Formula, Space group, System, Functional, Remark, Result
AgInSiSe4, I-4, -, MS2, -, directional harmonic mean hole mass ⟨1/mh*⟩⁻¹ 1.104 mₑ
C6Al2Cl10N2S4, P-1, +1% uniaxial strain along [001], r2SCAN+D3(BJ), doubtful, directional harmonic mean hole mass ⟨1/mh*⟩⁻¹ 3.276 mₑ
Ba2KO6I, #148, +0.8% uniaxial deformation along [11-20], r²SCAN, "doubtful: the cells may differ in a second way, such as a distortion that only some of them made, so their differences needn't come from the stated change", directional harmonic mean hole mass ⟨1/mh*⟩⁻¹ 2.383 mₑ; ΔE vs. the undeformed cell 0.062 meV per atom; uniaxial stress (tension positive) 0.431 GPa
CoAuNa2O4, #6, +1% equibiaxial strain in (100), GGA-PBEsol, doubtful, directional harmonic mean hole mass ⟨1/mh*⟩⁻¹ 4.366 mₑ
PbHgTe2, #115, -, AK13, -, directional harmonic mean hole mass ⟨1/mh*⟩⁻¹ 0.838 mₑ
C8H8Cl4, #14, -, rVV10, -, directional harmonic mean hole mass ⟨1/mh*⟩⁻¹ 1.750 mₑ
C8H7BrO2, #2, external pressure of 8 GPa, DFT-LDA, doubtful, directional harmonic mean hole mass ⟨1/mh*⟩⁻¹ 1.829 mₑ
ZrLiNaF6, #149, keeping the NaLiTiF6 lattice, DFT-LDA, -, directional harmonic mean hole mass ⟨1/mh*⟩⁻¹ 1.957 mₑ